First-principles data

GaAl3P4 [P-43m], silver replacing gallium, alloy with an ordered atomic arrangement by HSE06 -> distance from the Ag atom to its nearest neighbour, P (charge +1) 2.50 Å, displacement of the Ag atom from the lattice site (charge +1) 0.01 Å, distance from the Ag atom to its nearest neighbour, P (charge -2) 2.47 Å, displacement of the Ag atom from the lattice site (charge -2) 0.01 Å